With r2SCAN+rVV10, we obtain for Im-3m Ta(100) on P4/mmm MnIr(110) a separation work of 4.75 J/m^2, a shortest distance across the interface of 2.40 Å and a contact potential difference of -1.01 eV. Calculations on IrO2(110) covered by Ru(10-10), lattice match 4 with r2SCAN+rVV10 yield a separation work of 3.23 J/m^2, a shortest distance across the interface of 1.83 Å and a contact potential difference of -1.22 eV. Calculations on Fm-3m MgS(100) on Fm-3m BaO(100) with r2SCAN+rVV10 yield a separation work of 0.460 J/m^2, a shortest distance across the interface of 1.93 Å and an interface dipole potential step ΔV of 0.966 eV. With r2SCAN+rVV10, we obtain for PbTe(100) covered by CaTe(100) a separation work of 0.785 J/m^2, a shortest distance across the interface of 3.19 Å and an interface dipole potential step ΔV of -0.369 eV. Calculations on cubic C(100) covered by ScNbO4(010) with r2SCAN+rVV10 yield a separation work of 2.35 J/m^2, a shortest distance across the interface of 1.43 Å and an interface dipole potential step ΔV of -1.87 eV. With r2SCAN+rVV10, we obtain for Fm-3m LiBr(100) on R-3m NaInS2(10-14) a separation work of 0.606 J/m^2, a shortest distance across the interface of 2.53 Å and an interface dipole potential step ΔV of 0.336 eV. With r2SCAN+rVV10, we obtain for Cmcm Ta3N5(001) on R3m GeTe(11-20) a separation work of 0.919 J/m^2, a shortest distance across the interface of 1.99 Å and an interface dipole potential step ΔV of -1.07 eV. Calculations on CaMg2As2(10-11) covered by LiI(100) with r2SCAN+rVV10 yield a separation work of 0.482 J/m^2, a shortest distance across the interface of 2.58 Å and an interface dipole potential step ΔV of -0.233 eV. With r2SCAN+rVV10, we obtain for InS(010) covered by rhombohedral BaTiO3(11-20) a separation work of 1.03 J/m^2, a shortest distance across the interface of 2.13 Å and an interface dipole potential step ΔV of -2.37 eV. Calculations on ZnSe(110) covered by ZnF2(100) with r2SCAN+rVV10 yield a separation work of 0.660 J/m^2, a shortest distance across the interface of 1.97 Å and an interface dipole potential step ΔV of 0.261 eV. With r2SCAN+rVV10, we obtain for ScAlN2(010) [wurtzite (10-10)] covered by Nb2O5(001) a separation work of 1.84 J/m^2, a shortest distance across the interface of 1.96 Å and an interface dipole potential step ΔV of 3.14 eV. Calculations on HfO2(001) (Pbca) covered by AlF3(01-12) with r2SCAN+rVV10 yield a separation work of 0.990 J/m^2, a shortest distance across the interface of 1.88 Å and an interface dipole potential step ΔV of 1.11 eV. Calculations on HfS3(001) covered by cubic CdSe(110) with r2SCAN+rVV10 yield a separation work of 0.231 J/m^2, a shortest distance across the interface of 3.51 Å and an interface dipole potential step ΔV of 0.180 eV. Calculations on perovskite CaSnO3(010) covered by SrBi2Ta2O9(100) with r2SCAN+rVV10 yield a separation work of 2.16 J/m^2, a shortest distance across the interface of 2.04 Å and an interface dipole potential step ΔV of 1.73 eV. With r2SCAN+rVV10, we obtain for BiGaO3(100) covered by Cr2O3(01-12), lattice match 3 a separation work of 1.62 J/m^2, a shortest distance across the interface of 1.94 Å and an interface dipole potential step ΔV of 0.887 eV. Calculations on BaMoO4(001) covered by CaF2(110) with r2SCAN+rVV10 yield a separation work of 0.582 J/m^2, a shortest distance across the interface of 2.46 Å and an interface dipole potential step ΔV of -0.787 eV.